Computed values

Within ωB97M-V//r²SCAN+rVV10, the reaction O-H* + O-Hf(OtBu)3* → (O)2Hf(OtBu)2* + tBuOH (later ligand exchange; following O-H* + Hf(OtBu)4 → O-Hf(OtBu)3* + tBuOH; the grafted Hf is bonded to two O of the surface) on hydroxylated m-HfO2(-111) with 2.3 terminal and 2.3 bridging OH groups per nm² (periodic surface cell, 1.31 nm²) (remark: not checked against measurements; may be largely strain; other bonds change too) is found to have an overall reaction energy, products separated of 2.27 eV and an E_des (product) of 1.02 eV.
Within r²SCAN+rVV10//rev-vdW-DF2, the reaction CF* → C* + F* on Ru(0001) precovered with 3.9 C per nm² (1.02 nm² cell) (remark: not checked against measurements; the layer rearranges into a higher form than its reference, and a lower one may exist; the search may have missed a lower arrangement of the layer) is found to have a reaction energy with each species adsorbed separately of 0.16 eV.
Within rev-vdW-DF2, the dissociation of CoH(PF3)4* into CoH(PF3)3* and PF3* on the Co/Si-terminated CoSi(100) surface precovered with 15.4 Si atoms per nm² (cell cross-section 1.56 nm^2) (remark: this method puts whole depositions too far uphill; the layer is metastable) is found to have a reaction energy with each species adsorbed separately of -0.60 eV.
Within r²SCAN+rVV10, the ligand transfer F* + AlCl(CH3)2 → CH3* + AlFCl(CH3), which hands CH3 to a top In atom (originally bonded to 3 O and 3 F; already with 2 CH3 in place of as many F; already 2.7 Å from its original site) on F-terminated bixbyite In2O3(111) (3.4 F nm⁻²) (1.78 nm^2 surface supercell) (remark: not checked against measurements; other bonds change too) is found to have a reaction energy from the separated reactants to the separated products of -0.05 eV, a reaction energy from the separated reactants to the adsorbed products, before desorption of -2.24 eV and a reaction energy of the product desorption step of 2.18 eV.
The reaction C2H5* + H* → C2H6(g) (recombinative desorption) at two top atoms that face each other across a trough (In-C2H5 and N-H) on otherwise clean InN(10-10) surface (periodic surface cell, 1.61 nm²) was studied in rev-vdW-DF2//r²SCAN+rVV10 (remark: not checked against measurements), where its overall reaction energy, products separated equals 1.05 eV, its energy of reaction to the adsorbed products (desorption not included) equals 0.77 eV and its E_des (product) equals 0.28 eV.
Within r²SCAN+rVV10//rev-vdW-DF2, the splitting of adsorbed CO into C and O adatoms on Al/Ru-terminated RuAl(110) (remark: not checked against measurements; the slab's lower magnetic state isn't used) is found to have a reaction energy with each species adsorbed separately of -0.24 eV.
Within rev-vdW-DF2, the reaction Hf(CH3)2(Cp)* → Hf(CH3)2* + (Cp)* on Hf/N-terminated HfN(100) (remark: this method puts whole depositions too far uphill) is found to have a reaction energy with each species adsorbed separately of 0.58 eV.
Within PBE0-D3(BJ) on r²SCAN+rVV10 geometries, the reaction Se-Se + CH3OH → Se-OCH3 + H-Se of one molecule with one Se-Se bond in glassy GeSe2 (at one typical 2.34 Å bond, attacked Se bonded to 1 Se and 1 Ge, leaving Se bonded to 1 Se and 1 Ge at 98° to the bond) (remark: the same calculation in r2SCAN+rVV10 missed its lab check on reaction energies; a learned potential made the glass; counted from a lower form of the glass) is found to have a ΔE_rxn (vs. free molecule + empty glass, negative = favourable) of 1.05 eV.
Within RPBE//rev-vdW-DF2, the dissociation of adsorbed BBr3 into adsorbed BBr2 and Br on Mo(111) (remark: not checked against measurements) is found to have a reaction energy with each species adsorbed separately of -0.73 eV.
Within r²SCAN+rVV10//rev-vdW-DF2, the reaction CCHCHCCHC* → CHCHCCHC* + C* on Mo/Si-terminated tetragonal MoSi2(110) (remark: not checked against measurements) is found to have a reaction energy with each species adsorbed separately of 0.37 eV.
The ligand transfer F* + Sn(acac)2 → acac* + SnF(acac), which hands acac to the added Zr atom (originally bonded to 6 F) on β-ZrF4(100) with one additional formula unit of ZrF4 (1.54 nm^2 surface supercell) was studied in HSE06-D3(BJ)//r²SCAN+rVV10 (remark: not checked against measurements; the product has a lower form), where its reaction energy from the separated reactants to the separated products equals -0.21 eV.
Within rev-vdW-DF2//r²SCAN+rVV10, the etch step *TaBr2 + *Br → TaBr3(g) (the Ta is an adatom, and takes Br from the terrace) on Ta(110) with its terrace covered by 3.3 Br per nm² (1.23 nm^2 surface supercell) (remark: not checked against measurements; other bonds change too; the open-shell product is less sure) is found to have an energy of reaction with the products at infinite separation of 5.58 eV, a reaction energy of the product desorption step of 4.78 eV and an energy to desorb the gaseous product from its lowest-energy adsorbed form found of 5.32 eV.
Within r²SCAN+rVV10//rev-vdW-DF2, the dissociation of adsorbed HN(CH3)2 into adsorbed N(CH3)2 and H on Pt(111) (remark: not checked against measurements) is found to have a reaction energy with each species adsorbed separately of 0.54 eV.
Within r²SCAN+rVV10//rev-vdW-DF2, the reaction Al(N(CH3)2)2(acac)* → Al(N(CH3)2)2* + acac* on Al-terminated Ni2Al3(10-11) (acac: acetylacetonate) (remark: this method puts whole depositions too far uphill) is found to have a reaction energy with each species adsorbed separately of 0.10 eV.
Within RPBE//rev-vdW-DF2, the reaction CH3C(O)2CHCO* → CH3C(CH)(O)O* + CO* on Ir(100) (remark: not checked against measurements) is found to have a reaction energy with each species adsorbed separately of -0.93 eV.
Within r²SCAN+rVV10//rev-vdW-DF2, the reaction cyclo[CH(SiI)CHCHCHCH]* → cyclo[CH(Si)CHCHCHCH]* + I* on Si-terminated C49-TiSi2(021) (axes a < c < b) (remark: not checked against measurements) is found to have a reaction energy with each species adsorbed separately of -0.36 eV.